rhombohedral TiNb2Ru4Al (R-3m), neutral ruthenium monovacancy (next to 3 Al, 4 Nb and 1 Ti), 32-atom cell
functional: EV93
N(E) within ~0.4 eV of EF: 0.386 states/eV per atom

tetragonal TiIr2In (I4/mmm)
functional: TPSS
N(E) within ~0.4 eV of EF: 0.312 states/eV per atom

rhombohedral La8Ir3 (R-3)
functional: BLYP
N(E) within ~0.4 eV of EF: 1.189 states/eV per atom

MgLaCu2Si2 (C2/m), neutral Mg vacancy, 24-atom cell
functional: r2SCAN+rVV10+SOC
N(E) within ~0.4 eV of EF: 0.428 states/eV per atom

Au12Ge (Im-3)
functional: r2SCAN meta-GGA
remark: doubtful
N(E) within ~0.4 eV of EF: 0.351 states/eV per atom

trigonal Nb2CSSe (P3m1)
functional: HSE06+D3(BJ)
N(E) within ~0.4 eV of EF: 0.212 states/eV per atom

rhombohedral Sc2Ge2Te5 (R3m)
functional: r2SCAN-L
N(E) within ~0.4 eV of EF: 0.204 states/eV per atom

tetragonal Ca3In12Sn (P4/mmm), indium-site mercury (site 1 of 5), 1 in 24
functional: r2SCAN meta-GGA
N(E) within ~0.4 eV of EF: 0.444 states/eV per atom

tetragonal BeAg2SnTe4 (I-42m), silver-site lead, 1 in 8
functional: SCAN+rVV10
remark: doubtful: the average over energy may be far from the value at the Fermi level itself, and can even change the other way
N(E) within ~0.4 eV of EF: 0.254 states/eV per atom

monoclinic Sn3TeSe3 (P2_1/m), neutral selenium on the tellurium site, 28-atom cell
functional: rev-vdW-DF2
N(E) within ~0.4 eV of EF: 0.372 states/eV per atom

monoclinic RhCo3PtAg (Cm), silver-site indium, 1 in 6
functional: r2SCAN meta-GGA
N(E) within ~0.4 eV of EF: 0.815 states/eV per atom
DOS spin polarization near EF: -60.66 %
maximum atom-resolved spin moment: 2.135 Bohr magnetons

cubic WCrMn4 (F-43m), neutral tungsten on the manganese site, 24-atom cell
functional: DFT (PBEsol)
N(E) within ~0.4 eV of EF: 1.306 states/eV per atom
DOS spin polarization near EF: -0.74 %
net μ_spin per cell: 0.608 Bohr magnetons
maximum atom-resolved spin moment: 0.593 Bohr magnetons